Simulation summary

According to LAK, a neutral B interstitial in Zr2MoB6 [P6/mmm] (27-atom cell, from the pure elements) (remark: doubtful: it includes the strain energy of another functional's geometry) has an energy of formation of 4.59 eV.
At the SOGGA level, a V<sub>Cu</sub><sup>0</sup> center (site 3 of 3) in Sr<sub>2</sub>Cu<sub>4</sub>Ga<sub>3</sub>Sn [P-4m2, #115] (30-atom host supercell, chemical potentials taken from the elemental phases) (remark: doubtful: it includes the strain energy of another functional's geometry) shows an energy of formation of 0.59 eV.
At the PBEsol level, a Cs<sub>Rb</sub><sup>0</sup> center (site 1 of 3) in CsRb<sub>3</sub>Cd<sub>2</sub>Sn<sub>2</sub> [Pm, #6] (32-atom host supercell, chemical potentials taken from the elemental phases) shows an energy of formation of -0.03 eV.
According to HSE06, a Nb<sub>Ti</sub><sup>0</sup> center (site 1 of 2) in Nb<sub>2</sub>Ti<sub>3</sub>C<sub>5</sub> [C2/m, #12] (30-atom host supercell, chemical potentials taken from the elemental phases) (remark: doubtful: it includes the strain energy of another functional's geometry) has an energy of formation of 0.68 eV.
At the r2SCAN+rVV10 level, a H<sub>i</sub><sup>0</sup> center in W<sub>2</sub>Mo<sub>2</sub>STe<sub>7</sub> [P1, #1] (24-atom host supercell, chemical potentials taken from the elemental phases) shows an energy of formation of 0.58 eV.
According to PET-OMAD-S (machine-learned potential), a V<sub>Pd</sub><sup>0</sup> center (site 6 of 7) in Pd<sub>14</sub>ZnAs [Amm2, #38] (32-atom host supercell, chemical potentials taken from the elemental phases) has an energy of formation of 1.07 eV.
According to PET-OMat-S (machine-learned potential), a Bi<sub>Ag</sub><sup>0</sup> center (4-fold site) in Ba<sub>2</sub>YAg<sub>3</sub>Bi<sub>4</sub> [P-4m2, #115] (30-atom host supercell, chemical potentials taken from the elemental phases) has an energy of formation of 0.27 eV.
According to HSE06, a neutral Li interstitial in KBaVF6 [P3m1] (27-atom cell, from the pure elements) (remark: doubtful: it includes the strain energy of another functional's geometry) has an energy of formation of -0.82 eV.
At the PET-OMat-S (machine-learned potential) level, a neutral Ga-on-Al antisite (5-fold site) in Ca2Ga5Al3 [P-4m2] (30-atom cell, from the pure elements) shows an energy of formation of -0.28 eV.
According to r2SCAN, a V<sub>Ir</sub><sup>0</sup> center (4-fold site) in Ca<sub>2</sub>RhIr<sub>3</sub>Sn<sub>4</sub> [P-4m2, #115] (30-atom host supercell, chemical potentials taken from the elemental phases) has an energy of formation of 0.72 eV.
At the PET-OMAD-S (machine-learned potential) level, a V<sub>Sn</sub><sup>0</sup> center in WTiSn<sub>2</sub>S<sub>8</sub> [C2/m, #12] (24-atom host supercell, chemical potentials taken from the elemental phases) shows an energy of formation of 3.07 eV.
At the LDA level, a V<sub>Br</sub><sup>0</sup> center (site 1 of 2) in Cs<sub>4</sub>HBr<sub>3</sub> [Cmmm, #65] (32-atom host supercell, chemical potentials taken from the elemental phases) (remark: doubtful: it includes the strain energy of another functional's geometry) shows an energy of formation of 4.23 eV.
At the PET-OMAD-S (machine-learned potential) level, a Ti<sub>Zn</sub><sup>0</sup> center in TiRh<sub>5</sub>Zn<sub>2</sub> [I4/mmm, #139] (32-atom host supercell, chemical potentials taken from the elemental phases) shows an energy of formation of -1.20 eV.
At the PBEsol level, a V<sub>In</sub><sup>0</sup> center (10-fold site) in Pd<sub>11</sub>Au<sub>4</sub>In<sub>9</sub> [Cmmm, #65] (48-atom host supercell, chemical potentials taken from the elemental phases) shows an energy of formation of 1.24 eV.
At the r2SCAN level, a V<sub>Fe</sub><sup>0</sup> center in FePd<sub>6</sub>Al [P4/mmm, #123] (32-atom host supercell, chemical potentials taken from the elemental phases) shows an energy of formation of 1.76 eV.
At the SCAN+rVV10 level, a Vac<sub>F</sub><sup>0</sup> center in FeVP<sub>2</sub>O<sub>8</sub>F<sub>2</sub> [P-1, #2] (28-atom host supercell, chemical potentials taken from the elemental phases) (remark: doubtful: it includes the strain energy of another functional's geometry) shows an energy of formation of 3.70 eV.
According to r2SCAN, a Si<sub>i</sub><sup>0</sup> center in Mg<sub>15</sub>Si [P-6m2, #187] (48-atom supercell, Si-rich conditions) has an energy of formation of 0.71 eV.
According to r2SCAN, a neutral Ge-on-Au antisite in ZrAuGe2 [P4/mmm] (32-atom cell, from the pure elements) (remark: doubtful) has an energy of formation of 0.81 eV.
According to r2SCAN, a V<sub>Pb</sub><sup>0</sup> center (site 4 of 4) in Pb<sub>8</sub>SSe<sub>7</sub> [Pmmm, #47] (32-atom host supercell, chemical potentials taken from the elemental phases) (remark: doubtful) has an energy of formation of 2.28 eV.
At the r2SCAN level, a V<sub>Ga</sub><sup>0</sup> center in Mg<sub>3</sub>Ag<sub>7</sub>Ga<sub>2</sub> [I4/mmm, #139] (24-atom host supercell, chemical potentials taken from the elemental phases) shows an energy of formation of 1.03 eV.
At the LDA level, a neutral P vacancy in PBr5 [Pbcm] (48-atom cell, Br-rich) (remark: doubtful: it includes the strain energy of another functional's geometry) shows an energy of formation of -1.62 eV.
According to N12, a neutral Rh vacancy in LaRh2CoGa4 [R-3m] (32-atom cell, from the pure elements) (remark: doubtful: it includes the strain energy of another functional's geometry) has an energy of formation of 2.05 eV.
According to HSE06, a H<sub>i</sub><sup>0</sup> center in MgZnGe<sub>3</sub>O<sub>8</sub> [Cm, #8] (26-atom host supercell, chemical potentials taken from the elemental phases) (remark: doubtful: it includes the strain energy of another functional's geometry) has an energy of formation of 2.30 eV.
According to PET-OMat-S (machine-learned potential), a B<sub>i</sub><sup>0</sup> center in Hf<sub>5</sub>TiC<sub>6</sub> [P-3m1, #164] (36-atom host supercell, chemical potentials taken from the elemental phases) has an energy of formation of 0.98 eV.
At the PBEsol level, a Bi<sub>Zr</sub><sup>0</sup> center in Hf<sub>3</sub>Zr<sub>3</sub>ZnBi<sub>2</sub> [P31m, #157] (27-atom host supercell, chemical potentials taken from the elemental phases) shows an energy of formation of 2.17 eV.
At the MACE-MPA-0 (machine-learned potential) level, a V<sub>La</sub><sup>0</sup> center in LaZnHfAs<sub>3</sub> [P2<sub>1</sub>/m, #11] (24-atom host supercell, chemical potentials taken from the elemental phases) shows an energy of formation of 4.70 eV.
According to PET-MAD-S 1.6 (machine-learned potential), a V<sub>Al</sub><sup>0</sup> center in C16 Al<sub>2</sub>Cu (24-atom supercell, Al-rich conditions) has an energy of formation of 1.39 eV.
At the r2SCAN+rVV10 level, a V<sub>F</sub><sup>0</sup> center (next to 1 Ga) in Ag<sub>2</sub>CrGaF<sub>8</sub> [Cmmm, #65] (24-atom host supercell, chemical potentials taken from the elemental phases) shows an energy of formation of 5.14 eV.
According to PBEsol, a V<sub>Ga</sub><sup>0</sup> center in BaZnGa [Pnma, #62] (24-atom host supercell, chemical potentials taken from the elemental phases) has an energy of formation of 1.07 eV.
At the HSE06 level, a V<sub>Ba</sub><sup>0</sup> center (site 2 of 2) in Ba<sub>3</sub>ZrTi<sub>2</sub>O<sub>9</sub> [Amm2, #38] (30-atom host supercell, chemical potentials taken from the elemental phases) (remark: doubtful: it includes the strain energy of another functional's geometry) shows an energy of formation of 10.42 eV.
At the PBEsol level, a Ti<sub>Zr</sub><sup>0</sup> center (site 2 of 2) in Zr<sub>2</sub>Ti<sub>2</sub>CrN<sub>5</sub> [R3m, #160] (40-atom host supercell, chemical potentials taken from the elemental phases) shows an energy of formation of 0.01 eV.
At the MACE-MPA-0+D3(BJ) (machine-learned potential) level, a neutral Al vacancy in InGa2AlO6 [R-3] (40-atom cell, from the pure elements) shows an energy of formation of 11.99 eV.